According to r²SCAN, Al₄C₅Ta₂ (No. 166) has an absorption cross section per unit volume of a small sphere in water from 400 to 700 nm of 10 μm²/μm³ and an absorption cross section per unit volume of a small sphere in water from 700 to 1350 nm of 12 μm²/μm³.
According to r²SCAN, AcRu₂Si₂ (No. 139) has an absorption cross section per unit volume of a small sphere in water from 400 to 700 nm of 17 μm²/μm³ and an absorption cross section per unit volume of a small sphere in water from 700 to 1350 nm of 7.3 μm²/μm³.
According to r²SCAN, Al₆Ge₄PtY₂ (No. 166) has an absorption cross section per unit volume of a small sphere in water from 400 to 700 nm of 12 μm²/μm³ and an absorption cross section per unit volume of a small sphere in water from 700 to 1350 nm of 5.7 μm²/μm³.
At the r²SCAN level, BaPd3Si2 (C2/m) shows an absorption cross section per unit volume of a small sphere in water from 400 to 700 nm of 28 μm²/μm³ and an absorption cross section per unit volume of a small sphere in water from 700 to 1350 nm of 5.3 μm²/μm³.
At the r²SCAN level, C₂HfTa (No. 123) shows an absorption cross section per unit volume of a small sphere in water from 400 to 700 nm of 17 μm²/μm³ and an absorption cross section per unit volume of a small sphere in water from 700 to 1350 nm of 11 μm²/μm³.
According to r²SCAN, AgAlMg (No. 62) has an absorption cross section per unit volume of a small sphere in water from 400 to 700 nm of 9.3 μm²/μm³ and an absorption cross section per unit volume of a small sphere in water from 700 to 1350 nm of 4.7 μm²/μm³.
According to r²SCAN, CaLa₂NiSr (No. 123) has an absorption cross section per unit volume of a small sphere in water from 400 to 700 nm of 26 μm²/μm³ and an absorption cross section per unit volume of a small sphere in water from 700 to 1350 nm of 6.8 μm²/μm³.
According to r²SCAN, C₄Sc₅Ta (No. 12) has an absorption cross section per unit volume of a small sphere in water from 400 to 700 nm of 20 μm²/μm³ and an absorption cross section per unit volume of a small sphere in water from 700 to 1350 nm of 5.8 μm²/μm³.